Calculated properties

Compound	Space group	System	Method	Ionization energy [eV]
magnesium metasilicate (MgSiO3)	R3c	(11-20) slab, t_film = 4.9 Å	DFT (LDA)	6.64
scandium yttrium aluminum oxide (ScY2AlO6)	P-6m2	(11-20) slab, t_film = 7.1 Å	HSEsol	6.15